Computed values

crystal; space group; system; method; surface energy [J/m2]
LuO(NO3); I-4, #82; (110) facet; r²SCAN; 0.26
LiNi2Si(111); Fm-3m, #225; spin-unpolarized; r²SCAN; 1.50